DFT results

Crystal & Functional & Remark & Result \\
\hline
Pnma LaInO3(001) on R-3m CuAlO2(01-12) & r2SCAN+rVV10 & - & ideal work of separation 1.69 J m-2; minimum distance across the interface d_min 1.84 angstrom; interface dipole barrier -1.21 eV \\
P-31m BaSb2O6(10-11) on Pmc21 AlGaN2(010) [wurtzite (10-10)] & r2SCAN+rVV10 & - & ideal work of separation 1.87 J m-2; minimum distance across the interface d_min 1.91 angstrom; interface dipole barrier 0.05 eV \\
film of Bi3Se4 (0001) on cubic TaN (100) & r2SCAN+rVV10 & - & ideal work of separation 1.81 J m-2; minimum distance across the interface d_min 2.65 angstrom; contact potential 1.59 eV \\
film of P (010) on ErNiSb (110) & r2SCAN+rVV10 & - & ideal work of separation 1.26 J m-2; minimum distance across the interface d_min 2.22 angstrom; interface dipole barrier 0.85 eV \\
Pn-3m Cu2O(110) on Pa-3 SrN2O6(110) & r2SCAN+rVV10 & - & ideal work of separation 0.51 J m-2; minimum distance across the interface d_min 1.89 angstrom; interface dipole barrier 0.02 eV \\
P-421c Pd4S(001) on P213 PdGa(100) & r2SCAN+rVV10 & - & ideal work of separation 3.56 J m-2; minimum distance across the interface d_min 2.46 angstrom; contact potential 0.09 eV \\
film of HfS2 (0001) on Ba3As2O8 (0001) & r2SCAN+rVV10 & - & ideal work of separation 0.26 J m-2; minimum distance across the interface d_min 3.32 angstrom; interface dipole barrier 0.41 eV \\
I4/mcm CoSn2(110) on P4/nmm Bi2OS2(001) & r2SCAN+rVV10 & this method failed a lab check: work of separation & ideal work of separation 0.65 J m-2 \\
Ni (001)/Ti-terminated Ti2SC (0001) interface & r2SCAN+rVV10 & - & ideal work of separation 4.92 J m-2; adhesion work (no more than twice the surface energy of the metal) 4.92 J m-2; Young–Dupré contact angle 46 degrees; film–substrate separation 2.09 angstrom \\
film of InGaAs2 (100) [zincblende (110)] on TiPtSn (100) & r2SCAN+rVV10 & - & ideal work of separation 1.44 J m-2; minimum distance across the interface d_min 2.51 angstrom; interface dipole barrier 0.37 eV \\
film of Pd13Te3 (100) on LaMg (100) & r2SCAN+rVV10 & - & ideal work of separation 3.90 J m-2; minimum distance across the interface d_min 2.57 angstrom; contact potential 2.32 eV \\
P63mc CdSe(11-20) on I41/a NbO2(101) & r2SCAN+rVV10 & - & ideal work of separation 0.63 J m-2; minimum distance across the interface d_min 2.26 angstrom; interface dipole barrier 0.38 eV \\
Ag (001)/WO2 (100) interface & r2SCAN+rVV10 & - & ideal work of separation 1.19 J m-2; adhesion work (no more than twice the surface energy of the metal) 1.19 J m-2; Young–Dupré contact angle 94 degrees; film–substrate separation 2.07 angstrom \\
film of Nb3Ge (110) on CoGa (110) & r2SCAN+rVV10 & - & ideal work of separation 4.06 J m-2; minimum distance across the interface d_min 2.48 angstrom; contact potential -1.26 eV \\
film of CaCd2P2 (0001) on rhombohedral MoS2 (0001) & r2SCAN+rVV10 & - & ideal work of separation 0.47 J m-2; minimum distance across the interface d_min 2.87 angstrom; interface dipole barrier -0.62 eV \\
film of LaNi2 (111) on TiS2 (0001) & r2SCAN+rVV10 & this method failed a lab check: work of separation & ideal work of separation 1.79 J m-2 \\
film of Ti5Si4 (100) on InSe (0001) (P-6m2) & r2SCAN+rVV10 & this method failed a lab check: work of separation & ideal work of separation 1.41 J m-2 \\
film of FeNi (100) on Pt2Si (112) & r2SCAN+rVV10 & - & ideal work of separation 3.53 J m-2; minimum distance across the interface d_min 2.22 angstrom; contact potential -0.85 eV \\
film of BaAg2 (121) on Zr2N2S (0001) & r2SCAN+rVV10 & this method failed a lab check: work of separation & ideal work of separation 0.96 J m-2 \\
film of Ti2O3 (0001) on Pr2O2S (0001) & r2SCAN+rVV10 & this method failed a lab check: work of separation & ideal work of separation 1.11 J m-2 \\
film of Sr3P4 (110) on LiH (100) & r2SCAN+rVV10 & - & ideal work of separation 0.44 J m-2; minimum distance across the interface d_min 2.42 angstrom; interface dipole barrier -0.13 eV \\
Fm-3m SrF2(110) on P-43m Cu3TaTe4(110) & r2SCAN+rVV10 & - & ideal work of separation 0.53 J m-2; minimum distance across the interface d_min 1.91 angstrom; interface dipole barrier -0.82 eV \\
film of CrB (021) on ZnTiO3 (01-15) & r2SCAN+rVV10 & this method failed a lab check: work of separation & ideal work of separation 3.03 J m-2 \\
film of bcc W (110) on LaN (100) & r2SCAN+rVV10 & this method failed a lab check: work of separation & ideal work of separation 2.33 J m-2 \\